[HSE] TiV3ZnAlC2 in Cm (remark: doubtful: it includes the strain energy of another functional's geometry): energy of mixing from V4ZnAlC2 and Ti4ZnAlC2 in the P-6m2 structure = -5.800 meV/atom